Task: estimate the r²SCAN on HSE06 geometries result for a complex of cadmium at the indium position and carbon at the phosphorus position in InP (charge -1, spin 1/2, about C3v symmetry, nucleus: Cd with 3 P at 2.56 Å and 1 C at 2.67 Å, part of the defect, 2.67 Å from the atom with the most spin).
Answer: local spin population from Voronoi analysis 0.052 electrons

Q: What does PBE0-D3(BJ) on r²SCAN+rVV10 geometries give for the reaction As-As + H2 → As-H + H-As of one molecule with one As-As bond in As2Se3 with an amorphous structure (at one 2.54 Å bond picked for a low transition state, with the attacked As bonded to 2 Se and 1 As, and the leaving As to 2 Se and 1 As at angles of 84° and 99° to the bond) (remark: not checked against measurements; a learned potential made the glass)?
A: The pre-reactive complex energy relative to the separated reactants (free molecule and empty glass) is -0.09 eV.